| compound | functional | result |
|---|---|---|
| H2N–Si(NH)–Si–H dimers at +1.5% strain | VASP (PBE, half hole) | shift of the nitrogen 1s core level 0.11 eV; Si 2p CLS (left atom) 0.76 eV; Si 2p XPS shift of the right-hand atom 0.07 eV |
| ilmenite potassium metaantimonate | vdW-DF3-opt2 | ΔH$_{f}$ -1.74 eV/atom |